Compound  Space group  Case  Theory  Remark  Surface energy [J/m2]
VNiGa(110) slab  I4mm  slab thickness = 11.3 Å  LDA  doubtful: it includes the strain energy of another functional's geometry  2.33